Computed values

* dissociation of adsorbed Al(CH₃)₂I into adsorbed Al(CH₃)₂ and I on Mo(110): harmonic transition-state theory on rev-vdW-DF2 (remark: this method missed its lab check on barriers; the path may rise further; only an estimate, as no saddle converged; a reactant or product has no intact minimum) log10 of the backward rate constant in s⁻¹ (300 °C, per site at unit coverages) -6.6